Within optB86b-vdW, rubidium oxide (Rb<sub>3</sub>O) (P-3m1) is found to have a formation energy of -0.73 eV per atom.